DFT results

| compound | theory | remark | d$_{TS}$(P-H), breaking bond [Å] | magnitude of the imaginary frequency at the transition state in the rigid-slab approximation [1/cm] | net atomic Bader charges summed over the adsorbate in the transition state [e] | zero-point energy correction to the forward activation energy [eV] |
|---|---|---|---|---|---|---|
| H–P bond cleavage in adsorbed PH, leaving H* and P*, on NiSi(111) with mixed Ni/Si termination | rev-vdW-DF2 | - | 2.04 | 485 | -0.83 | -0.09 |
| the reaction PH3* → PH2* + H* on Ru(0001) | rev-vdW-DF2 | the saddle is mainly another motion than the bond's breaking | 1.44 | 85 | 0.13 | -0.02 |
| PH$_{3}$* ⟶ PH$_{2}$* + H* at the Si-terminated (011) facet of PtSi (lattice constants b < a < c) | rev-vdW-DF2 | - | 1.69 | 1001 | -0.25 | -0.13 |
| the reaction PH2* → PH* + H* on Si-terminated tetragonal MoSi2(112) | rev-vdW-DF2 | - | 1.80 | 505 | -0.69 | -0.08 |
| H atom transfer from adsorbed PH$_{2}$ to the Si-terminated CoSi$_{2}$(111) surface, leaving PH* | rev-vdW-DF2 | the barrier may be too low, as DFT didn't follow the whole path | 1.74 | 195 | -0.54 | -0.09 |
| the reaction PH3* → PH2* + H* on Si-terminated NiSi2(111) | rev-vdW-DF2 | - | 1.67 | 927 | -0.27 | -0.12 |
| loss of one H atom from adsorbed PH$_{2}$ to the Ir(111) surface, leaving PH* and H* | rev-vdW-DF2 | - | 1.50 | 359 | 0.22 | -0.07 |